Task: estimate the PET-OMAD-S (machine-learned potential) result for WSeO₆ (space group P4/mmm, #123).
Answer: C44 75.65 GPa

Q: What does PET-MAD-S 1.6+D3(BJ) (machine-learned potential) give for Zn2SeS (space group P-4m2)?
A: The C44 is 44.15 GPa, the VRH Poisson's ratio is 0.302, the longitudinal wave speed cL in a polycrystal is 4.837 km/s, the transverse wave speed cT in a polycrystalline solid is 2.578 km/s and the Debye temperature from elastic constants is 311.8 K.

Q: What does PET-MAD-S 1.6+D3(BJ) (machine-learned potential) give for Sb₂SSeTe (space group R3m, #160)?
A: The C44 is 19.58 GPa and the VRH Poisson's ratio is 0.245.

Q: What does MACE-MPA-0 (machine-learned potential) give for CdZnSn2O6 (space group R3)?
A: The C44 is 17.77 GPa, the VRH Poisson's ratio is 0.374, the longitudinal wave speed cL in a polycrystal is 5.129 km/s, the transverse wave speed cT in a polycrystalline solid is 2.303 km/s and the Debye temperature from elastic constants is 331.9 K.

Task: estimate the PBEsol result for ReNi₄ (space group I4/m, #87).
Answer: C44 178.7 GPa, VRH Poisson's ratio 0.300, longitudinal wave speed cL in a polycrystal 5.927 km/s, transverse wave speed cT in a polycrystalline solid 3.165 km/s and Debye temperature from elastic constants 472.4 K

Task: estimate the PET-OMat-S (machine-learned potential) result for CaMn₂SbBi (space group P3m1, #156).
Answer: C44 9.72 GPa

Q: What does PET-OMAD-S (machine-learned potential) give for Be₄SeTe₃ (space group P-4m2, #115)?
A: The C44 is 52.51 GPa, the VRH Poisson's ratio is 0.229, the longitudinal wave speed cL in a polycrystal is 4.880 km/s, the transverse wave speed cT in a polycrystalline solid is 2.895 km/s and the Debye temperature from elastic constants is 347.4 K.

Q: What does PET-MAD-S 1.6 (machine-learned potential) give for Al₂PAs (space group R3m, #160)?
A: The C44 is 38.32 GPa.

Q: What does PET-MAD-S 1.6 (machine-learned potential) give for YGa₂AlN₄ (space group P-42m, #111)?
A: The C44 is 93.65 GPa.

Task: estimate the SevenNet-0 (machine-learned potential) result for CrFePd₆ (space group I4mm, #107).
Answer: C44 72.89 GPa, VRH Poisson's ratio 0.375, longitudinal wave speed cL in a polycrystal 4.699 km/s, transverse wave speed cT in a polycrystalline solid 2.101 km/s and Debye temperature from elastic constants 287.3 K

Task: estimate the GFN1-xTB (tight binding) result for InGa₄P₅ (space group R3m, #160).
Answer: C44 32.81 GPa

Q: What does PET-OMat-S (machine-learned potential) give for PdAgCoIn (space group P3m1, #156)?
A: The C44 is 44.08 GPa, the VRH Poisson's ratio is 0.372, the longitudinal wave speed cL in a polycrystal is 3.821 km/s, the transverse wave speed cT in a polycrystalline solid is 1.725 km/s and the Debye temperature from elastic constants is 226.5 K.

Q: What does MACE-MPA-0 (machine-learned potential) give for Mn₆SiGeC₂ (space group P4/mmm, #123)?
A: The C44 is 48.52 GPa.

Q: What does MACE-MPA-0 (machine-learned potential) give for CuZnO₂ (space group P3m1, #156)?
A: The C44 is 20.49 GPa, the VRH Poisson's ratio is 0.413, the longitudinal wave speed cL in a polycrystal is 5.325 km/s, the transverse wave speed cT in a polycrystalline solid is 2.045 km/s and the Debye temperature from elastic constants is 301.0 K.

Task: estimate the GFN1-xTB (tight binding) result for Ga5AlN6 (space group P3m1).
Answer: C44 41.93 GPa, VRH Poisson's ratio 0.273, Vickers hardness HV from an empirical formula 7.855 GPa, longitudinal wave speed cL in a polycrystal 5.808 km/s, transverse wave speed cT in a polycrystalline solid 3.243 km/s and Debye temperature from elastic constants 458.8 K

Q: What does PET-OMAD-S (machine-learned potential) give for Cd₃Mg₃S₄Se₂ (space group P3m1, #156)?
A: The C44 is 13.80 GPa.

Q: What does PET-OMAD-S (machine-learned potential) give for Ti₂HfCN₂ (space group P3m1, #156)?
A: The C44 is 191.3 GPa.

Task: estimate the PET-OMat-S (machine-learned potential) result for Ge₂SSe (space group R-3m, #166).
Answer: C44 50.78 GPa, VRH Poisson's ratio 0.254, longitudinal wave speed cL in a polycrystal 4.549 km/s, transverse wave speed cT in a polycrystalline solid 2.614 km/s and Debye temperature from elastic constants 311.2 K

Q: What does PET-OMat-S (machine-learned potential) give for Ga₃ScAl₂N₆ (space group P31m, #157)?
A: The C44 is 86.72 GPa, the VRH Poisson's ratio is 0.269, the longitudinal wave speed cL in a polycrystal is 7.965 km/s, the transverse wave speed cT in a polycrystalline solid is 4.480 km/s and the Debye temperature from elastic constants is 652.3 K.

Task: estimate the MACE-MPA-0 (machine-learned potential) result for InGaScAs₃ (space group I4mm, #107).
Answer: C44 22.55 GPa, VRH Poisson's ratio 0.266, longitudinal wave speed cL in a polycrystal 4.177 km/s, transverse wave speed cT in a polycrystalline solid 2.360 km/s and Debye temperature from elastic constants 276.3 K

Q: What does GFN1-xTB (tight binding) give for Ga₃P₂As (space group P3m1, #156)?
A: The C44 is 31.48 GPa, the VRH Poisson's ratio is 0.275, the Vickers hardness HV from an empirical formula is 5.193 GPa, the longitudinal wave speed cL in a polycrystal is 5.156 km/s, the transverse wave speed cT in a polycrystalline solid is 2.872 km/s and the Debye temperature from elastic constants is 334.9 K.

Task: estimate the PET-OMat-S+D3(BJ) (machine-learned potential) result for In₃GaTe₄ (space group P3m1, #156).
Answer: C44 10.29 GPa and VRH Poisson's ratio 0.275

Task: estimate the MACE-MPA-0 (machine-learned potential) result for PtGe₃Se₃Te (space group P4/mmm, #123).
Answer: C44 18.60 GPa, VRH Poisson's ratio 0.294, longitudinal wave speed cL in a polycrystal 4.022 km/s, transverse wave speed cT in a polycrystalline solid 2.173 km/s and Debye temperature from elastic constants 256.6 K

Task: estimate the MACE-MPA-0+D3(BJ) (machine-learned potential) result for InGaSe₂ (space group R3m, #160).
Answer: C44 10.39 GPa and VRH Poisson's ratio 0.251